Calculated properties

* Ag2SnSeS2 [Cmc21]: r2SCAN+SOC valence spin splitting 5 meV, valence spin splitting coefficient α 0.22 eV Å, conduction spin splitting 3 meV, conduction spin splitting coefficient α 0.32 eV Å
* Rb3Ag2CeCl9 [P-3m1]: r2SCAN+rVV10 shifted to the HSE06 gap computed onset above band gap 0.34 eV, onset of direct absorption at 10 per μm 1.44 eV, direct absorption at 589 nm 11 per μm, efficiency of an ideal solar cell 0.5 μm thick by direct absorption 22.3 %
* CuMg30ZnO32 [P4/mmm]: r2SCAN nearest neighbours (Mg–O) 2.01 Å, nearest neighbours (Cu–O) 2.07 Å, nearest neighbours (Zn–O) 2.13 Å
* CsNiSe2O8 [R-3]: r2SCAN+U net magnetic moment 0.00 μB per atom
* In8Zn3Mg3 [Immm]: r2SCAN electrons per atom (filled shells, Zn 3d) 10, band centre from the Fermi level (filled shells, Zn 3d) -7.86 eV, electrons per atom (filled shells, In 5s) 1.3, band centre from the Fermi level (filled shells, In 5s) -5.33 eV, electrons per atom (filled shells, In 5p) 2.4, band centre from the Fermi level (filled shells, In 5p) -3.22 eV
* MnGeBr4 [C2/m]: r2SCAN+U+rVV10 mean Bader basin volume (Mn) 12.3 Å³, mean Bader basin volume (Ge) 17.3 Å³, mean Bader basin volume (Br) 34.6 Å³
* Ti4Cr2Ba2O13 [C2/m]: r2SCAN+U shear modulus 75.1 GPa, Young's modulus 192 GPa, Poisson ratio 0.28, density 4.89 g/cm³, hydrostatic bulk modulus 136 GPa, universal anisotropy index 0.45
* Ti4Nb2Al3C3 [C2/c]: r2SCAN field gradient Vzz (Nb) 5.18 ×10²¹ V/m², field gradient's asymmetry (Nb) 0.13, quadrupole coupling size (Nb) 40.1 MHz, highest NQR line (Nb) 6.67 MHz
* MoTi2 [Pnma]: r2SCAN formation energy -0.05 eV per atom
* C16H15N3O [P2_1]: r2SCAN+rVV10 field gradient Vzz (O) -17.6 ×10²¹ V/m², field gradient's asymmetry (O) 0.26, quadrupole coupling size (O) 10.9 MHz, highest NQR line (O) 3.23 MHz
* IrY2SrO6 [P2_1/c]: r2SCAN electrons per atom (filled shells, Y 4d) 1.2, band centre from the valence band top (filled shells, Y 4d) -4.18 eV, electrons per atom (filled shells, Ir 5d) 6.7, band centre from the valence band top (filled shells, Ir 5d) -3.27 eV, electrons per atom (filled shells, O 2p) 5.0, band centre from the valence band top (filled shells, O 2p) -3.73 eV
* CaAu2S4O16 [C2/m]: r2SCAN volume 14.3 Å³ per atom
* Ga3Au2Ca2 [C2/m]: r2SCAN unscreened plasma energy of free electrons 4.76 eV, least unscreened plasma energy over polarisations 4.00 eV, lowest plasmon 12.70 eV, plasmonic quality −ε1/ε2 at 633 nm 0.68, sunlight absorbed by an opaque piece 32 %, daylight through a 10 nm film 26 %
* AcTlF4 [I4_1/amd]: r2SCAN shifted to the HSE06 gap refractive index at long wavelengths 1.67, electronic permittivity 2.79, refractive index at 589 nm 1.69, birefringence at long wavelengths 0.001, birefringence at 589 nm 0.003, Abbe number 43
* Ni2ScB4 [Immm]: r2SCAN electrons per atom (filled shells, Sc 3d) 2.0, band centre from the Fermi level (filled shells, Sc 3d) -3.66 eV, electrons per atom (filled shells, Ni 3d) 8.7, band centre from the Fermi level (filled shells, Ni 3d) -2.80 eV, electrons per atom (filled shells, B 2p) 2.6, band centre from the Fermi level (filled shells, B 2p) -4.84 eV
* GdLaCs2O4 [P-3m1]: r2SCAN nearest neighbours (Gd–O) 2.40 Å, nearest neighbours (La–O) 2.45 Å, nearest neighbours (Cs–O) 3.11 Å
* In3Sr4Ge [Pmm2]: r2SCAN formation energy -0.59 eV per atom
* Nb5Rh4Ir [P4/mmm]: r2SCAN reflectance (450 nm) 62 %, reflectance (550 nm) 62 %, reflectance (633 nm) 59 %, reflectance (650 nm) 58 %
* CuPd3La2Ge4 [P-4m2]: r2SCAN field gradient Vzz (La) 4.24 ×10²¹ V/m², field gradient's asymmetry (La) 0.38, quadrupole coupling size (La) 21.1 MHz, highest NQR line (La) 4.46 MHz, field gradient Vzz (Cu) -0.30 ×10²¹ V/m², field gradient's asymmetry (Cu) 0.00
* AlCuBa [P4/nmm]: r2SCAN+rVV10 reflectance (450 nm) 49 %, reflectance (550 nm) 51 %, reflectance (633 nm) 62 %, reflectance (650 nm) 64 %
* Ir4Rh4Fe [I4/mmm]: r2SCAN plasma frequency 5.03 eV, rms Fermi velocity 3.48 ×10⁵ m/s, resistivity times mean free path 7.59 ×10⁻¹⁶ Ω m², lowest plasma frequency 4.73 eV, highest plasma frequency 5.58 eV, resistivity times mean free path along best axis 6.14 ×10⁻¹⁶ Ω m²
* Mn5PbBr12 [C2/m]: r2SCAN+U+rVV10 mean Bader charge (Pb) 1.17 e, mean Bader charge (Mn) 1.35 e, mean Bader charge (Br) -0.66 e
* SnAg4Ba [F-43m]: r2SCAN electrons per atom (filled shells, Sn 5p) 3.5, band centre from the Fermi level (filled shells, Sn 5p) -1.84 eV
* PtLa [Cmcm]: r2SCAN field gradient Vzz (La) 2.34 ×10²¹ V/m², field gradient's asymmetry (La) 0.07, quadrupole coupling size (La) 11.7 MHz, highest NQR line (La) 2.50 MHz